Computed values

PBEsol run on D019 MoCo3, (0001) surface, 4.0 Å thick layer finished: net spin moment = 0.49 μ_B/atom
HISS run on Ba2Fe2OSe2F2 [#139], (100) surface, 6.2 Å thick layer finished: net spin moment = 0.83 μ_B/atom
PBEsol run on Mn2Ge [#189], (10-10) surface, 5.6 Å thick layer finished: net spin moment = 1.86 μ_B/atom
PBEsol run on VWMoGe6 [Fmm2], (100) surface, 7.0 Å film finished: net spin moment = 0.14 μ_B/atom
r2SCAN run on HfFeGe [#139], (100) surface, 5.6 Å thick layer finished: net spin moment = 0.47 μ_B/atom
HSE12 run on PdNiF6 [R-3] finished: net spin moment = 0.25 μ_B/atom; vs lab value: saturation moment per atom = 0.177 μB (LiSbF6 type, 4.2 K, magnetization vs 1/H)
HSE06 run on PuIn [#123], (110) surface, 8.8 Å thick layer finished: net spin moment = 2.88 μ_B/atom
PBEsol run on RuCoNiAl, (100) thin film, t ≈ 7 Å, outermost Al atoms replaced with Ti finished: net spin moment = 0.45 μ_B/atom
HSE06 run on Rb2LiMnH6 [#164] finished: net spin moment = 0.20 μ_B/atom
PBEsol run on MnFe4 [#69], (010) surface, 7.8 Å thick layer (remark: doubtful) finished: net spin moment = 1.77 μ_B/atom
HISS run on GdAlF6 [Fm-3m] finished: net spin moment = 0.88 μ_B/atom
HSEsol run on Mg2CoBr6 [#162] finished: net spin moment = 0.33 μ_B/atom
r2SCAN run on EuZnSbF, (100) film, about 8 Å thick, with Bi for the outermost Sb finished: net spin moment = 1.75 μ_B/atom
r2SCAN run on Ta2Co6B [Fm-3m], (111) surface, 8.5 Å film finished: net spin moment = 0.34 μ_B/atom
BEEF-vdW run on Ir2MnTe6, (010) thin film, thickness: approx. 8 Å, indexing: ordered cell, substitution: Rh for outermost Ir finished: net spin moment = 0.27 μ_B/atom
LDA run on Cr3B2 [#127], (101) surface, 5.1 Å thick layer finished: net spin moment = 0.06 μ_B/atom